Calculated properties

C3H5NSe2 [P-1] / HSE06+D3(BJ) / calculated Eg (direct) 3.594 eV